Simulation summary

## rhombohedral Ni3Au2Ga2 in R-3m, no. 166
HSE06 results
elastic Debye temperature: 216.9 K

## orthorhombic Sc3Hf2NbIr6 in Cmmm, no. 65
LDA+SOC results
density of states within about 0.4 eV of the Fermi level: 0.636 states/eV per atom

## monoclinic Fe5Sn in C2/m, no. 12, spin polarization neglected
vdW-DF2 results
density of states within about 0.2 eV of the Fermi level: 1.602 states/eV per atom

## rhombohedral Al7PAs2Sb4 in R3m, no. 160, at 6 GPa
PBEsol results
volume: 24.0 Å³ per atom

## orthorhombic TaMoIr2Co4 in Cmmm, no. 65, uniaxial [001] strain of +0.75%
PET-OMat-S (machine-learned potential) results
energy relative to the unstrained cell: 0.562 meV/atom
uniaxial stress, positive in tension: 1.866 GPa

## HfPd2Co in P4/mmm
LDA results
magnetic moment: 0.17 μB per atom

## monoclinic C2H7NS in Cc, no. 9
HSEsol results
computed band gap: 4.77 eV

## rhombohedral PtAuSn6 in R-3, no. 148
r²SCAN results
formation energy: -0.10 eV per atom